First-principles data

According to PBEsol ΔSCF on r²SCAN+rVV10 geometries, a surface Ir atom (bonded to 9 Ir, and to Mo of the adsorbate; 0.2 Å above the adsorbate-free surface's top heavy atom) beside the adsorbed product of the step MoF6 → MoF5* + F* on clean (111) surface of iridium (adsorbate coverage of 0.98 per nm²) (remark: its lab check passed, but had no case like this; the product may have lower forms) has an Ir 4f7/2 core-electron binding energy (CEBE) from EF on a scale anchored to one measured line of 60.88 eV and an Ir 4f7/2 binding energy shift relative to the substrate peak of 0.07 eV.